Computed values

r2SCAN on HSE06 geometries predicts that a nearest-neighbor Mg_Al–Mg_Al pair in alpha-aluminium oxide (space group R-3c, #167) (charge -1, spin 1/2, about C1 symmetry, nucleus: Al with 6 O at 1.83 to 1.95 Å, 1.95 Å from the atom with the most spin) (remark: the isotropic part lacks core polarization) has an a_iso(²⁷Al) of -12.5 MHz and a ²⁷Al anisotropic hyperfine constant b (A∥ = a + 2b) of 0.66 MHz.

r2SCAN on HSE06 geometries predicts that Ge on Al's site next to Y on Al's site in wurtzite AlN (space group P63mc) (charge 0, spin 1/2, about C1 symmetry, nucleus: Al with 4 N at 1.87 to 1.90 Å, 3.17 Å from the atom with the most spin) (remark: this charge is never the stable one; the isotropic part lacks core polarization) has an a_iso(²⁷Al) of 21.7 MHz and a ²⁷Al anisotropic hyperfine constant b (A∥ = a + 2b) of 1.71 MHz.